HfNaO6Zr2 [Cm, #8] was studied in vdW-DF (remark: doubtful: it includes the strain energy of another functional's geometry), where its energy of mixing from NaZr3O6 and NaHf3O6 in the Cm structure equals -10.85 meV/atom.